| Formula | Case | Theory | Remark | Reaction energy [eV] |
|---|---|---|---|---|
| β2(2×4) GaAs (001) slab with an otherwise bare surface | reaction PH2* → PH* + H* (decomposition of an adsorbed fragment; the group's H moves to a surface As atom that is three or more bonds from its site, and its P atom bonds to a surface Ga atom that is two bonds from its site) at a threefold atom at the trench's edge and the dimer atom that it bears (Ga-PH2 and As-H), slab model with a 2.55 nm² lateral cell | RPBE//r2SCAN+rVV10 | not checked against measurements | 0.89 |